Relaxed structures from a DFT study of P substituting for Ni at the coincidence interface of NiAl(110) with N-terminated wurtzite AlN(000-1)

They can include metastable forms and reference structures, such as a clean host or a free molecule. Learned potentials proposed many of the starting structures, and made any amorphous part.

A slab (Al98N44Ni54, net moment 6.8 μB), relaxed in r2SCAN with the first 38 atoms held:
196
Lattice="0 8.0993 0 -11.4542 0 0 0 0 35.66" pbc="T T F"
N -9.78 0.406 13.835
N -4.585 1.871 13.835
N -7.696 2.583 13.781
N -10.831 3.317 13.76
N -2.509 4.079 13.802
N -5.62 4.825 13.829
N -8.712 5.543 13.826
N -0.382 6.274 13.809
N -3.549 7.023 13.772
N -6.683 7.758 13.758
N -1.451 1.138 13.863
Al -2.155 5.847 14.304
Al -3.206 0.655 14.429
Al -6.334 1.389 14.372
Al -9.443 2.183 14.405
Al -10.458 5.036 14.375
Al -5.301 6.611 14.374
Al -1.115 2.923 14.454
Al -4.247 3.633 14.496
Al -7.349 4.309 14.469
Al -8.4 7.311 14.474
Al -0.059 8.02 14.504
Ni -9.267 3.592 16.743
Ni -6.362 7.704 16.664
Ni -3.523 7.71 16.779
Al -7.821 1.606 16.923
Al -4.938 1.633 16.898
Al -2.098 1.623 16.938
Ni -6.432 3.643 16.889
Ni -0.684 3.629 16.87
Ni -3.584 3.658 16.941
Ni -9.199 7.661 16.92
Al -10.706 1.596 16.952
Al -10.674 5.668 17.004
Al -7.819 5.661 16.959
Al -4.978 5.652 16.973
Al -2.094 5.662 17.019
Ni -0.631 7.693 16.954
N -6.326 1.444 6.546
N -4.243 3.665 6.541
N -10.491 5.133 6.516
N -0.078 8.073 6.5
N -3.202 0.722 6.624
N -9.449 2.194 6.629
N -1.124 2.918 6.631
N -7.366 4.394 6.619
N -2.156 5.873 6.64
N -5.283 6.606 6.552
N -8.406 7.347 6.627
Al -9.85 0.407 6.948
Al -1.402 1.105 6.947
Al -4.621 1.936 6.921
Al -5.57 4.859 6.919
Al -0.35 6.331 6.904
Al -6.605 7.797 6.928
Al -7.655 2.588 6.962
Al -10.818 3.434 6.965
Al -2.547 4.087 6.974
Al -8.801 5.559 6.953
Al -3.589 7.039 6.977
N -9.772 0.4 8.892
N -1.465 1.147 8.892
N -4.56 1.859 8.895
N -7.714 2.622 8.901
N -10.828 3.327 8.91
N -2.482 4.087 8.912
N -5.63 4.804 8.892
N -8.729 5.556 8.896
N -0.418 6.29 8.902
N -3.518 7.028 8.92
N -6.675 7.759 8.903
Al -3.197 0.696 9.441
Al -6.317 1.422 9.38
Al -9.447 2.153 9.433
Al -1.121 2.892 9.439
Al -4.247 3.627 9.395
Al -7.361 4.376 9.435
Al -10.489 5.109 9.389
Al -2.142 5.844 9.442
Al -5.292 6.57 9.381
Al -8.406 7.315 9.431
Al -0.08 8.052 9.394
N -6.322 1.446 11.326
N -9.449 2.172 11.346
N -4.25 3.654 11.337
N -10.48 5.123 11.338
N -5.29 6.594 11.326
N -8.425 7.333 11.349
N -0.082 8.081 11.344
N -3.198 0.718 11.366
N -1.13 2.911 11.353
N -7.366 4.388 11.355
N -2.156 5.861 11.37
Al -6.671 7.783 11.837
Al -9.792 0.419 11.904
Al -1.453 1.159 11.92
Al -4.584 1.901 11.886
Al -7.701 2.623 11.862
Al -10.831 3.359 11.855
Al -2.51 4.093 11.882
Al -5.62 4.839 11.889
Al -8.735 5.574 11.894
Al -0.396 6.315 11.871
Al -3.549 7.052 11.851
Al -10.67 3.626 18.888
Al -7.841 3.626 18.888
Al -4.979 3.638 18.93
Al -2.098 3.639 18.922
Al -10.669 7.685 18.944
Al -7.791 7.687 18.896
Al -4.975 7.699 18.856
Al -2.12 7.695 18.913
Ni -9.242 1.585 18.952
Ni -6.391 1.627 18.952
Ni -3.545 1.63 18.983
Ni -0.669 1.606 18.98
Ni -6.402 5.648 19
Ni -9.224 5.661 18.986
Ni -3.56 5.671 18.972
Ni -0.652 5.664 18.97
Ni -9.251 3.643 20.918
Ni -0.658 3.636 20.919
Ni -6.388 7.692 20.932
Ni -3.542 7.693 20.94
Al -10.678 1.611 20.979
Al -7.835 1.608 20.971
Al -4.968 1.612 20.969
Al -2.089 1.613 20.984
Ni -6.402 3.635 20.96
Ni -3.533 3.639 20.966
Al -10.683 5.661 20.976
Al -7.822 5.664 20.99
Al -4.965 5.667 20.982
Al -2.099 5.666 20.975
Ni -9.243 7.68 20.987
Ni -0.667 7.688 20.967
Ni -9.272 1.593 23.03
Ni -6.404 1.62 22.965
Ni -3.53 1.616 22.981
Ni -0.634 1.604 23.029
Al -10.685 3.633 22.961
Al -7.834 3.63 22.962
Al -4.975 3.636 22.986
Al -2.077 3.638 22.972
Ni -6.392 5.649 22.998
Ni -9.263 5.673 23.011
Ni -3.538 5.662 22.993
Ni -0.654 5.677 22.992
Al -10.681 7.689 23.005
Al -7.811 7.688 23.004
Al -4.982 7.687 22.996
Al -2.1 7.69 22.997
Ni -9.223 3.664 24.936
Al -7.839 1.595 25.016
Al -4.962 1.607 24.972
Al -2.093 1.602 24.988
Ni -6.455 3.621 25.031
Ni -3.532 3.646 24.971
Ni -0.651 3.631 24.983
Al -7.815 5.669 24.999
Al -4.996 5.663 25.021
Al -2.092 5.675 24.982
Ni -9.255 7.669 25.043
Ni -3.573 7.676 25.023
Ni -0.601 7.712 25.034
Al -10.681 5.623 25.05
Ni -6.438 7.693 25.105
Al -10.624 1.676 25.169
Ni -6.306 1.642 26.947
Al -2.095 3.635 26.945
Ni -3.528 1.579 26.98
Al -4.936 3.649 26.959
Ni -10.629 3.673 26.972
Ni -6.492 5.624 27.047
Ni -9.177 5.731 26.983
Ni -3.531 5.667 26.989
Ni -0.692 5.677 26.993
Al -2.112 7.671 26.976
Ni -0.723 1.589 27.051
Al -8.059 3.46 27.078
Al -10.652 7.68 27.098
Al -5.034 7.652 27.124
Al -7.874 7.822 27.207
Al -10.315 1.936 28.577
Ni -7.954 1.724 28.692
Ni -6.277 3.601 28.846
Ni -0.793 3.551 28.829
Ni -3.506 3.596 28.893
Al -10.67 5.403 28.915
Ni -3.486 7.634 28.919
Ni -0.776 7.627 28.867
Al -4.972 1.568 29.043
Al -2.138 1.557 29.143
Al -7.957 5.28 29.057
Al -4.939 5.612 29.067
Al -2.088 5.607 29.148

A slab (Al98N44Ni53P, net moment 6.8 μB), relaxed in r2SCAN with the first 38 atoms held:
196
Lattice="0 8.0993 0 -11.4542 0 0 0 0 35.66" pbc="T T F"
N -9.78 0.406 13.835
N -4.585 1.871 13.835
N -7.696 2.583 13.781
N -10.831 3.317 13.76
N -2.509 4.079 13.802
N -5.62 4.825 13.829
N -8.712 5.543 13.826
N -0.382 6.274 13.809
N -3.549 7.023 13.772
N -6.683 7.758 13.758
N -1.451 1.138 13.863
Al -2.155 5.847 14.304
Al -3.206 0.655 14.429
Al -6.334 1.389 14.372
Al -9.443 2.183 14.405
Al -10.458 5.036 14.375
Al -5.301 6.611 14.374
Al -1.115 2.923 14.454
Al -4.247 3.633 14.496
Al -7.349 4.309 14.469
Al -8.4 7.311 14.474
Al -0.059 8.02 14.504
Ni -9.267 3.592 16.743
Ni -6.362 7.704 16.664
Ni -3.523 7.71 16.779
Al -7.821 1.606 16.923
Al -4.938 1.633 16.898
Al -2.098 1.623 16.938
Ni -6.432 3.643 16.889
Ni -0.684 3.629 16.87
Ni -3.584 3.658 16.941
Ni -9.199 7.661 16.92
Al -10.706 1.596 16.952
Al -10.674 5.668 17.004
Al -7.819 5.661 16.959
Al -4.978 5.652 16.973
Al -2.094 5.662 17.019
Ni -0.631 7.693 16.954
N -6.326 1.444 6.545
N -4.243 3.665 6.541
N -10.491 5.133 6.515
N -0.078 8.073 6.5
N -3.202 0.723 6.624
N -9.449 2.194 6.629
N -1.124 2.918 6.631
N -7.366 4.394 6.619
N -2.156 5.873 6.64
N -5.283 6.606 6.553
N -8.406 7.347 6.626
Al -9.85 0.407 6.948
Al -1.403 1.105 6.947
Al -4.622 1.936 6.921
Al -5.57 4.859 6.919
Al -0.35 6.331 6.904
Al -6.606 7.797 6.928
Al -7.655 2.587 6.962
Al -10.818 3.434 6.965
Al -2.547 4.087 6.974
Al -8.801 5.559 6.952
Al -3.589 7.039 6.977
N -9.772 0.4 8.892
N -1.465 1.147 8.892
N -4.56 1.859 8.895
N -7.714 2.622 8.901
N -10.828 3.327 8.909
N -2.481 4.087 8.912
N -5.63 4.804 8.892
N -8.729 5.556 8.896
N -0.418 6.29 8.902
N -3.518 7.028 8.921
N -6.676 7.759 8.903
Al -3.197 0.696 9.441
Al -6.317 1.422 9.38
Al -9.447 2.153 9.433
Al -1.121 2.892 9.439
Al -4.247 3.627 9.395
Al -7.361 4.376 9.435
Al -10.489 5.109 9.389
Al -2.142 5.844 9.442
Al -5.292 6.57 9.381
Al -8.406 7.315 9.431
Al -0.08 8.052 9.394
N -6.322 1.446 11.326
N -9.449 2.172 11.346
N -4.25 3.654 11.337
N -10.48 5.123 11.338
N -5.29 6.594 11.326
N -8.425 7.333 11.349
N -0.082 8.081 11.344
N -3.198 0.718 11.366
N -1.13 2.911 11.353
N -7.366 4.388 11.355
N -2.156 5.861 11.37
Al -6.671 7.783 11.837
Al -9.792 0.42 11.903
Al -1.453 1.158 11.92
Al -4.584 1.901 11.886
Al -7.701 2.623 11.862
Al -10.831 3.36 11.854
Al -2.51 4.093 11.883
Al -5.62 4.839 11.889
Al -8.735 5.574 11.894
Al -0.396 6.315 11.871
Al -3.549 7.052 11.851
Ni -9.239 1.586 18.943
Ni -6.386 1.626 18.943
Al -10.673 3.627 18.889
Al -7.838 3.626 18.888
Al -4.979 3.638 18.932
Al -2.098 3.64 18.925
Al -10.669 7.683 18.942
Al -7.79 7.685 18.898
Al -4.977 7.696 18.855
Al -2.12 7.694 18.911
Ni -3.55 1.63 18.979
Ni -0.674 1.607 18.976
Ni -6.403 5.648 19.003
Ni -9.224 5.66 18.995
Ni -3.56 5.67 18.973
Ni -0.651 5.665 18.977
Ni -9.25 3.626 20.911
Ni -0.66 3.634 20.934
Ni -6.387 7.679 20.935
Ni -3.544 7.688 20.927
Al -10.682 1.608 20.959
Al -7.817 1.604 20.96
Al -4.968 1.61 20.97
Al -2.106 1.612 20.975
Ni -6.403 3.638 20.965
Ni -3.532 3.639 20.97
Al -10.681 5.657 20.988
Al -7.829 5.66 21.001
Al -4.965 5.664 20.987
Al -2.095 5.663 20.98
Ni -9.244 7.684 20.983
Ni -0.666 7.688 20.964
Ni -9.256 1.594 22.966
Ni -6.384 1.619 22.98
Ni -3.54 1.613 22.999
Ni -0.663 1.598 22.978
Al -10.683 3.633 22.968
Al -7.844 3.632 22.962
Al -4.963 3.636 22.983
Al -2.084 3.635 22.995
Ni -9.276 5.671 23.039
Ni -6.395 5.653 23.021
Ni -3.526 5.653 22.99
Ni -0.651 5.665 23.017
Al -10.679 7.682 23.009
Al -7.815 7.688 22.996
Al -4.969 7.685 22.986
Al -2.106 7.681 22.986
Al -10.699 1.634 24.99
Al -7.786 1.612 24.987
Al -2.087 1.607 24.981
Ni -9.236 3.616 24.973
Ni -3.561 3.613 25.016
Ni -0.633 3.636 25.019
Ni -6.426 3.668 24.983
Al -7.836 5.67 25.007
Al -4.964 5.663 25.012
Al -2.11 5.662 24.998
Ni -3.561 7.702 25.015
Ni -0.637 7.673 25.022
Al -5.008 1.606 25.05
Al -10.663 5.626 25.1
Ni -9.23 7.703 25.077
Ni -6.413 7.67 25.052
Ni -9.278 1.628 26.881
Ni -3.481 1.599 26.989
Ni -0.651 1.63 27.006
Al -7.923 3.615 27.028
Al -5.006 3.612 26.99
Al -2.094 3.648 26.967
Ni -6.448 5.664 27.028
Ni -3.558 5.669 27.005
Ni -0.715 5.687 27.014
Al -2.091 7.688 26.986
Ni -10.616 3.719 27.067
Ni -9.141 5.784 27.052
Al -10.656 7.701 27.113
Al -4.995 7.683 27.058
Al -7.78 7.824 27.173
P -7.885 1.787 28.749
Al -10.572 1.947 28.884
Ni -6.364 3.551 28.921
Ni -3.541 3.613 28.892
Ni -0.831 3.658 28.89
Al -10.682 5.498 28.931
Ni -3.518 7.707 28.894
Ni -0.756 7.688 28.903
Al -4.931 1.597 29.031
Al -7.888 5.441 29.06
Al -4.961 5.628 29.076
Al -2.086 1.607 29.156
Al -2.144 5.682 29.153

A slab (Al98N44Ni53P, net moment 6.8 μB), relaxed in r2SCAN with the first 38 atoms held:
196
Lattice="0 8.0993 0 -11.4542 0 0 0 0 35.66" pbc="T T F"
N -9.78 0.406 13.835
N -4.585 1.871 13.835
N -7.696 2.583 13.781
N -10.831 3.317 13.76
N -2.509 4.079 13.802
N -5.62 4.825 13.829
N -8.712 5.543 13.826
N -0.382 6.274 13.809
N -3.549 7.023 13.772
N -6.683 7.758 13.758
N -1.451 1.138 13.863
Al -2.155 5.847 14.304
Al -3.206 0.655 14.429
Al -6.334 1.389 14.372
Al -9.443 2.183 14.405
Al -10.458 5.036 14.375
Al -5.301 6.611 14.374
Al -1.115 2.923 14.454
Al -4.247 3.633 14.496
Al -7.349 4.309 14.469
Al -8.4 7.311 14.474
Al -0.059 8.02 14.504
Ni -9.267 3.592 16.743
Ni -6.362 7.704 16.664
Ni -3.523 7.71 16.779
Al -7.821 1.606 16.923
Al -4.938 1.633 16.898
Al -2.098 1.623 16.938
Ni -6.432 3.643 16.889
Ni -0.684 3.629 16.87
Ni -3.584 3.658 16.941
Ni -9.199 7.661 16.92
Al -10.706 1.596 16.952
Al -10.674 5.668 17.004
Al -7.819 5.661 16.959
Al -4.978 5.652 16.973
Al -2.094 5.662 17.019
Ni -0.631 7.693 16.954
N -6.326 1.444 6.546
N -4.243 3.665 6.54
N -10.491 5.133 6.516
N -0.078 8.073 6.501
N -3.202 0.722 6.624
N -9.449 2.194 6.63
N -1.124 2.918 6.631
N -7.367 4.394 6.619
N -2.156 5.873 6.639
N -5.283 6.605 6.552
N -8.406 7.347 6.626
Al -9.85 0.407 6.948
Al -1.403 1.105 6.947
Al -4.621 1.936 6.921
Al -5.57 4.859 6.919
Al -0.35 6.331 6.905
Al -6.606 7.796 6.928
Al -7.655 2.588 6.962
Al -10.818 3.434 6.966
Al -2.547 4.088 6.973
Al -8.801 5.559 6.953
Al -3.589 7.039 6.976
N -9.772 0.4 8.892
N -1.465 1.147 8.892
N -4.56 1.859 8.894
N -7.714 2.622 8.902
N -10.828 3.327 8.91
N -2.482 4.087 8.911
N -5.63 4.804 8.892
N -8.729 5.556 8.896
N -0.418 6.29 8.902
N -3.518 7.028 8.92
N -6.675 7.759 8.903
Al -3.197 0.696 9.441
Al -6.317 1.422 9.38
Al -9.447 2.153 9.433
Al -1.122 2.893 9.439
Al -4.247 3.627 9.395
Al -7.361 4.376 9.435
Al -10.489 5.109 9.389
Al -2.142 5.844 9.442
Al -5.292 6.57 9.38
Al -8.406 7.315 9.431
Al -0.08 8.052 9.394
N -6.322 1.446 11.326
N -9.449 2.172 11.346
N -4.25 3.654 11.337
N -10.48 5.123 11.338
N -5.29 6.594 11.326
N -8.425 7.333 11.349
N -0.082 8.081 11.344
N -3.198 0.718 11.365
N -1.13 2.911 11.353
N -7.366 4.388 11.355
N -2.156 5.861 11.37
Al -6.671 7.782 11.837
Al -9.792 0.419 11.903
Al -1.453 1.158 11.92
Al -4.584 1.901 11.886
Al -7.701 2.623 11.862
Al -10.831 3.36 11.855
Al -2.51 4.093 11.883
Al -5.62 4.839 11.889
Al -8.735 5.574 11.894
Al -0.396 6.315 11.871
Al -3.549 7.052 11.851
Ni -6.384 1.629 18.949
Al -10.67 3.627 18.898
Al -7.839 3.626 18.893
Al -4.98 3.64 18.933
Al -2.098 3.64 18.927
Al -10.668 7.683 18.936
Al -7.782 7.686 18.889
Al -4.976 7.698 18.856
Al -2.128 7.695 18.907
Ni -9.235 1.584 18.952
Ni -3.555 1.632 18.976
Ni -0.674 1.607 18.979
Ni -6.398 5.647 19.001
Ni -9.218 5.659 18.993
Ni -3.564 5.669 18.974
Ni -0.654 5.666 18.978
Ni -9.244 3.634 20.948
Ni -0.661 3.636 20.947
Ni -6.385 7.689 20.935
Ni -3.553 7.691 20.937
Ni -0.675 7.687 20.943
Al -10.676 1.612 20.957
Al -7.814 1.611 20.962
Al -4.969 1.613 20.976
Al -2.111 1.614 20.967
Ni -6.401 3.637 20.97
Ni -3.538 3.641 20.972
Al -10.679 5.658 20.973
Al -7.813 5.661 20.993
Al -4.966 5.666 20.995
Al -2.108 5.664 20.973
Ni -9.227 7.687 20.954
Ni -0.669 1.601 22.944
Ni -9.244 1.605 22.968
Ni -6.397 1.622 22.986
Ni -3.534 1.623 22.993
Al -10.684 3.637 22.993
Al -7.846 3.633 23.006
Al -4.975 3.636 22.993
Al -2.067 3.639 23.005
Ni -6.399 5.644 23.02
Ni -3.53 5.65 23.01
Ni -9.243 5.672 22.986
Ni -0.668 5.672 22.971
Al -10.679 7.686 22.957
Al -7.805 7.688 23.001
Al -4.971 7.685 23.003
Al -2.114 7.685 22.984
Al -10.684 1.569 24.937
Al -7.825 1.609 25.016
Al -4.983 1.606 25.022
Al -2.088 1.621 24.967
Ni -6.43 3.64 25.033
Ni -3.546 3.642 24.981
Al -10.673 5.702 24.953
Al -7.831 5.661 25.027
Al -4.982 5.672 25.036
Al -2.074 5.651 25.008
Ni -9.246 7.685 25.029
Ni -3.548 7.68 25.045
Ni -0.644 7.684 24.998
Ni -9.294 3.626 25.111
Ni -6.409 7.689 25.086
Ni -0.523 3.644 25.167
Ni -0.645 1.643 26.927
Ni -6.409 1.631 27.047
Ni -3.504 1.583 26.969
Ni -9.355 1.673 26.972
Al -4.94 3.647 26.981
Al -2.158 3.643 26.973
Ni -9.281 5.594 26.998
Ni -0.546 5.604 27.011
Ni -3.531 5.693 27.007
Al -2.052 7.674 26.974
P -10.591 3.643 27.093
Al -7.813 3.552 27.137
Ni -6.478 5.668 27.074
Al -10.641 7.681 27.092
Al -7.868 7.733 27.119
Al -5.034 7.689 27.152
Ni -0.616 3.632 28.746
Ni -6.175 3.714 28.924
Ni -3.485 3.653 28.917
Ni -3.415 7.69 28.902
Ni -0.737 7.672 28.916
Al -10.772 1.543 28.998
Al -4.875 1.625 29.04
Al -2.07 1.637 29.107
Al -7.92 5.4 29.062
Al -2.049 5.637 29.121
Al -10.643 5.729 29.146
Al -4.888 5.704 29.107
